Computed values

[PBEsol] Ge atom at the [1-100]-axis symmetric tilt grain boundary on the (11-21) plane of hcp Ru, areal solute density 1/0.84 nm⁻² (remark: the same calculation in r2SCAN missed its lab check): minimum segregation energy over all sites, relative to a substitutional site in bulk Ru (negative if bound) = -0.73 eV